formula; system; method; remark; apparent activation energy relative to the gas-phase reactant [eV]
loss of one H atom from adsorbed HCOOH to the Mo(321) surface, leaving COOH* and H*, at a fluorine precoverage of 10.8 atoms per nm²; slab cell with a surface area of 1.11 nm²; rev-vdW-DF2; "this method missed its lab check on clean surfaces' barriers; any barrier to entering the layer is left out"; 0.01
Ir(cod)(Cp)* → Ir(cyclo[CCH2CH2CHCHCH2CH2CH])(Cp)* + H* on Ir(211); cod: 1,5-cyclooctadiene; r2SCAN+rVV10//rev-vdW-DF2; "the same calculation in rev-vdW-DF2 missed its lab check; the barrier may be far too high, as the path may not begin at the reactant's lowest pose"; -3.48